When hexagonal CsZnAs (P6₃/mmc) is calculated with r2SCAN+rVV10, the magnetic moment is 0.00 μB per atom. When orthorhombic LaIr₂B₂ (Fddd) is calculated with r2SCAN+rVV10, the volume is 15.2 Å³ per atom.